First-principles data

Selenium substituting for phosphorus complexed with the indium vacancy in indium(III) phosphide (InP) (in its lowest form at each charge) was studied in DFT-HSE06, where its change in defect formation energy at -1.5% volumetric strain under hydrostatic deformation, charge state -2, Fermi level at the VBM equals -110 meV, its change in defect formation energy at +1.5% volumetric strain under hydrostatic deformation, charge state -2, Fermi level at the VBM equals 84 meV, its strain-induced change in formation energy of the defect in charge state -2 with the Fermi level at the valence band maximum, most favourable orientation, (001) biaxial strain of -2% equals -310 meV, its strain-induced change in formation energy of the defect in charge state -2 with the Fermi level at the valence band maximum, most favourable orientation, (001) biaxial strain of +2% equals -174 meV, its ΔE_form (-1% strain, uniaxial stress ∥ [110], q = -2, E_F at VBM, most stable orientation) equals -137 meV and its ΔE_form (+1% strain, uniaxial stress ∥ [110], q = -2, E_F at VBM, most stable orientation) equals -40 meV.

Within DFT-HSE06, chromium substituting for gallium in CuAu-I ordered InGaAs₂ in P4̄m2, No. 115 (an ordered alloy, in its lowest form at each charge) (remark: not checked against measurements) is found to have a ΔE_f (q = 0) at a hydrostatic volume change ΔV/V_0 = -1.5% of 2 meV, a ΔE_f (q = 0) at a hydrostatic volume change ΔV/V_0 = +1.5% of -3 meV, a formation energy at -2% (001) biaxial strain relative to the unstrained crystal, q = 0 of 93 meV, a formation energy at +2% (001) biaxial strain relative to the unstrained crystal, q = 0 of -98 meV, a change in defect formation energy at -1% strain under uniaxial stress along [100] of the tetragonal cell for charge state 0, most favorable orientation of -10 meV and a change in defect formation energy at +1% strain under uniaxial stress along [100] of the tetragonal cell for charge state 0, most favorable orientation of -55 meV.

Boron substituting for silicon complexed with yttrium substituting for hafnium in hafnon (hafnium orthosilicate) (in its lowest form at each charge) was studied in DFT-HSE06 (remark: not checked against measurements), where its ΔE_f (q = 0) at a hydrostatic volume change ΔV/V_0 = -1.5% equals 116 meV, its ΔE_f (q = 0) at a hydrostatic volume change ΔV/V_0 = +1.5% equals -130 meV, its formation energy at -2% (001) biaxial strain relative to the unstrained crystal, q = 0 equals 114 meV, its formation energy at +2% (001) biaxial strain relative to the unstrained crystal, q = 0 equals -226 meV, its E_form(ε = -1%) − E_form(ε = 0), uniaxial σ ∥ [100], q = 0, lowest-energy orientation equals 6 meV and its E_form(ε = +1%) − E_form(ε = 0), uniaxial σ ∥ [100], q = 0, lowest-energy orientation equals -88 meV.

Within DFT-HSE06, aluminum substituting for tin complexed with gallium substituting for tin in cassiterite (stannic oxide) (in its lowest form at each charge) (remark: the supercell may bias an open shell's anisotropy; not checked against measurements) is found to have a change in defect formation energy at -1.5% volumetric strain under hydrostatic deformation, charge state -1, Fermi level at the VBM of -216 meV, a change in defect formation energy at +1.5% volumetric strain under hydrostatic deformation, charge state -1, Fermi level at the VBM of 197 meV, a strain-induced shift in formation energy under -2% in-plane biaxial strain on (001), q = -1, E_F = E_VBM of -264 meV, a strain-induced shift in formation energy under +2% in-plane biaxial strain on (001), q = -1, E_F = E_VBM of 164 meV, a ΔE_f (q = -1, E_F = E_VBM) at -1% strain under uniaxial stress along [100] of -20 meV and a ΔE_f (q = -1, E_F = E_VBM) at +1% strain under uniaxial stress along [100] of 24 meV.

Within DFT-HSE06, the selenium vacancy in zinc(II) selenide (ZnSe) (in its lowest form at each charge) (remark: not checked against measurements) is found to have a ΔE_f (q = 0) at a hydrostatic volume change ΔV/V_0 = -1.5% of -145 meV, a ΔE_f (q = 0) at a hydrostatic volume change ΔV/V_0 = +1.5% of 127 meV, a change in defect formation energy at -2% biaxial strain in the (001) plane, most favorable orientation, charge state 0 of -180 meV, a change in defect formation energy at +2% biaxial strain in the (001) plane, most favorable orientation, charge state 0 of 127 meV, an E_form(ε = -1%) − E_form(ε = 0), uniaxial σ ∥ [110], q = 0, lowest-energy orientation of -67 meV and an E_form(ε = +1%) − E_form(ε = 0), uniaxial σ ∥ [110], q = 0, lowest-energy orientation of 10 meV.

Within DFT-HSE06, Mg on Al's site next to Zr on Al's site in wurtzite AlN in P63mc (in its lowest form at each charge) (remark: not checked against measurements) is found to have a change in defect formation energy at -1.5% volumetric strain under hydrostatic deformation, charge state +1, Fermi level at the VBM of 271 meV, a change in defect formation energy at +1.5% volumetric strain under hydrostatic deformation, charge state +1, Fermi level at the VBM of -265 meV, a strain-induced shift in formation energy under -2% in-plane biaxial strain on (001), q = +1, E_F = E_VBM of 577 meV, a strain-induced shift in formation energy under +2% in-plane biaxial strain on (001), q = +1, E_F = E_VBM of -592 meV, a ΔE_form (-1% strain, uniaxial stress ∥ [100], q = +1, E_F at VBM, most stable orientation) of 97 meV and a ΔE_form (+1% strain, uniaxial stress ∥ [100], q = +1, E_F at VBM, most stable orientation) of -106 meV.

Within DFT-HSE06, gallium substituting for silicon complexed with a potassium interstitial defect in quartz (silicon dioxide) in P3₂21, No. 154 (in its lowest form at each charge) (remark: the supercell may bias an open shell's anisotropy; depends on the cell's size; not checked against measurements) is found to have a change in defect formation energy at -1.5% volumetric strain under hydrostatic deformation, charge state +1, Fermi level at the VBM of 127 meV, a change in defect formation energy at +1.5% volumetric strain under hydrostatic deformation, charge state +1, Fermi level at the VBM of -110 meV, a strain-induced shift in formation energy under -2% in-plane biaxial strain on (001), q = +1, E_F = E_VBM of 386 meV, a strain-induced shift in formation energy under +2% in-plane biaxial strain on (001), q = +1, E_F = E_VBM of -287 meV, a ΔE_form (-1% strain, uniaxial stress ∥ [100], q = +1, E_F at VBM, most stable orientation) of 34 meV and a ΔE_form (+1% strain, uniaxial stress ∥ [100], q = +1, E_F at VBM, most stable orientation) of -98 meV.

Within DFT-HSE06, F on O's site next to Mg on Hf's site in HfO2 in Pca21 (in its lowest form at each charge) (remark: not checked against measurements) is found to have a change in defect formation energy at -1.5% volumetric strain under hydrostatic deformation, charge state -1, Fermi level at the VBM of 16 meV, a change in defect formation energy at +1.5% volumetric strain under hydrostatic deformation, charge state -1, Fermi level at the VBM of -24 meV, a strain-induced shift in formation energy under -2% in-plane biaxial strain on (001), q = -1, E_F = E_VBM of -91 meV, a strain-induced shift in formation energy under +2% in-plane biaxial strain on (001), q = -1, E_F = E_VBM of -10 meV, a ΔE_f (q = -1, E_F = E_VBM) at -1% strain under uniaxial stress along [100] of -21 meV and a ΔE_f (q = -1, E_F = E_VBM) at +1% strain under uniaxial stress along [100] of 14 meV.

Lithium substituting for zinc complexed with lithium substituting for zinc in zinc(II) oxide (ZnO) (in its lowest form at each charge) was studied in DFT-HSE06 (remark: the pair may not be bound; not checked against measurements), where its change in defect formation energy at -1.5% volumetric strain under hydrostatic deformation, charge state -2, Fermi level at the VBM equals -90 meV, its change in defect formation energy at +1.5% volumetric strain under hydrostatic deformation, charge state -2, Fermi level at the VBM equals 70 meV, its strain-induced shift in formation energy under -2% in-plane biaxial strain on (001), q = -2, E_F = E_VBM equals -165 meV, its strain-induced shift in formation energy under +2% in-plane biaxial strain on (001), q = -2, E_F = E_VBM equals 94 meV, its ΔE_form (-1% strain, uniaxial stress ∥ [100], q = -2, E_F at VBM, most stable orientation) equals -55 meV and its ΔE_form (+1% strain, uniaxial stress ∥ [100], q = -2, E_F at VBM, most stable orientation) equals -17 meV.

Within DFT-HSE06, sodium substituting for zinc complexed with the sulfur vacancy in sphalerite (zinc(II) sulfide) (in its lowest form at each charge) (remark: not checked against measurements) is found to have a change in defect formation energy at -1.5% volumetric strain under hydrostatic deformation, charge state +1, Fermi level at the VBM of 134 meV, a change in defect formation energy at +1.5% volumetric strain under hydrostatic deformation, charge state +1, Fermi level at the VBM of -145 meV, a strain-induced change in formation energy of the defect in charge state +1 with the Fermi level at the valence band maximum, most favourable orientation, (001) biaxial strain of -2% of 170 meV, a strain-induced change in formation energy of the defect in charge state +1 with the Fermi level at the valence band maximum, most favourable orientation, (001) biaxial strain of +2% of -94 meV, a ΔE_form (-1% strain, uniaxial stress ∥ [110], q = +1, E_F at VBM, most stable orientation) of 68 meV and a ΔE_form (+1% strain, uniaxial stress ∥ [110], q = +1, E_F at VBM, most stable orientation) of -28 meV.

Within DFT-HSE06, titanium substituting for gallium complexed with the gallium vacancy in β-gallia (in its lowest form at each charge) (remark: not checked against measurements) is found to have a change in defect formation energy at -1.5% volumetric strain under hydrostatic deformation, charge state -2, Fermi level at the VBM of 40 meV, a change in defect formation energy at +1.5% volumetric strain under hydrostatic deformation, charge state -2, Fermi level at the VBM of -56 meV, a strain-induced shift in formation energy under -2% in-plane biaxial strain on (001), q = -2, E_F = E_VBM of -170 meV, a strain-induced shift in formation energy under +2% in-plane biaxial strain on (001), q = -2, E_F = E_VBM of -176 meV, a ΔE_f (q = -2, E_F = E_VBM) at -1% strain under uniaxial stress along [100] of 79 meV and a ΔE_f (q = -2, E_F = E_VBM) at +1% strain under uniaxial stress along [100] of -94 meV.

Bismuth at a substitutional site complexed with sulfur at a substitutional site in elemental silicon (Si) (in its lowest form at each charge) was studied in DFT-HSE06, where its change in defect formation energy at -1.5% volumetric strain under hydrostatic deformation, charge state +1, Fermi level at the VBM equals 117 meV, its change in defect formation energy at +1.5% volumetric strain under hydrostatic deformation, charge state +1, Fermi level at the VBM equals -118 meV, its strain-induced change in formation energy of the defect in charge state +1 with the Fermi level at the valence band maximum, most favourable orientation, (001) biaxial strain of -2% equals 260 meV, its strain-induced change in formation energy of the defect in charge state +1 with the Fermi level at the valence band maximum, most favourable orientation, (001) biaxial strain of +2% equals -57 meV, its ΔE_form (-1% strain, uniaxial stress ∥ [110], q = +1, E_F at VBM, most stable orientation) equals 72 meV and its ΔE_form (+1% strain, uniaxial stress ∥ [110], q = +1, E_F at VBM, most stable orientation) equals -56 meV.

Within DFT-HSE06, lithium substituting for magnesium complexed with lithium substituting for magnesium in magnesia (MgO) (in its lowest form at each charge) (remark: the pair may not be bound; not checked against measurements) is found to have a change in defect formation energy at -1.5% volumetric strain under hydrostatic deformation, charge state -2, Fermi level at the VBM of 32 meV, a change in defect formation energy at +1.5% volumetric strain under hydrostatic deformation, charge state -2, Fermi level at the VBM of -38 meV, a strain-induced change in formation energy of the defect in charge state -2 with the Fermi level at the valence band maximum, most favourable orientation, (001) biaxial strain of -2% of -96 meV, a strain-induced change in formation energy of the defect in charge state -2 with the Fermi level at the valence band maximum, most favourable orientation, (001) biaxial strain of +2% of -174 meV, a ΔE_form (-1% strain, uniaxial stress ∥ [110], q = -2, E_F at VBM, most stable orientation) of -56 meV and a ΔE_form (+1% strain, uniaxial stress ∥ [110], q = -2, E_F at VBM, most stable orientation) of -112 meV.

Within DFT-HSE06, tin substituting for indium complexed with an oxygen self-interstitial in cubic indium sesquioxide (in its lowest form at each charge) (remark: not checked against measurements) is found to have a change in defect formation energy at -1.5% volumetric strain under hydrostatic deformation, charge state -1, Fermi level at the VBM of 93 meV, a change in defect formation energy at +1.5% volumetric strain under hydrostatic deformation, charge state -1, Fermi level at the VBM of -91 meV, a strain-induced change in formation energy of the defect in charge state -1 with the Fermi level at the valence band maximum, most favourable orientation, (001) biaxial strain of -2% of 115 meV, a strain-induced change in formation energy of the defect in charge state -1 with the Fermi level at the valence band maximum, most favourable orientation, (001) biaxial strain of +2% of -142 meV, a ΔE_form (-1% strain, uniaxial stress ∥ [110], q = -1, E_F at VBM, most stable orientation) of -26 meV and a ΔE_form (+1% strain, uniaxial stress ∥ [110], q = -1, E_F at VBM, most stable orientation) of -63 meV.

Within DFT-HSE06, fluorine substituting for nitrogen complexed with germanium substituting for gallium in gallium(III) nitride (GaN) (in its lowest form at each charge) (remark: not checked against measurements) is found to have a change in defect formation energy at -1.5% volumetric strain under hydrostatic deformation, charge state +1, Fermi level at the VBM of 106 meV, a change in defect formation energy at +1.5% volumetric strain under hydrostatic deformation, charge state +1, Fermi level at the VBM of -108 meV, a strain-induced shift in formation energy under -2% in-plane biaxial strain on (001), q = +1, E_F = E_VBM of 264 meV, a strain-induced shift in formation energy under +2% in-plane biaxial strain on (001), q = +1, E_F = E_VBM of -234 meV, a ΔE_form (-1% strain, uniaxial stress ∥ [100], q = +1, E_F at VBM, most stable orientation) of 50 meV and a ΔE_form (+1% strain, uniaxial stress ∥ [100], q = +1, E_F at VBM, most stable orientation) of -47 meV.

Within DFT-HSE06, aluminum substituting for silicon complexed with oxygen substituting for nitrogen in beta-trisilicon tetranitride (in its lowest form at each charge) (remark: not checked against measurements) is found to have a ΔE_f (q = 0) at a hydrostatic volume change ΔV/V_0 = -1.5% of 63 meV, a ΔE_f (q = 0) at a hydrostatic volume change ΔV/V_0 = +1.5% of -65 meV, a formation energy at -2% (001) biaxial strain relative to the unstrained crystal, q = 0 of 55 meV, a formation energy at +2% (001) biaxial strain relative to the unstrained crystal, q = 0 of -99 meV, an E_form(ε = -1%) − E_form(ε = 0), uniaxial σ ∥ [100], q = 0, lowest-energy orientation of -9 meV and an E_form(ε = +1%) − E_form(ε = 0), uniaxial σ ∥ [100], q = 0, lowest-energy orientation of -30 meV.